ωB97M-V//r2SCAN+rVV10 predicts that benzene adsorbed on amorphous Si2N2O with 1.7 NH2, 3.4 OH and 3.4 NH per nm² (molecularly adsorbed at 0.85 per nm²) (remark: not checked against measurements; one small patch, and a learned potential made the glass; the surface is metastable, as it has a lower form) has an adsorption energy (negative if bound) of -0.52 eV.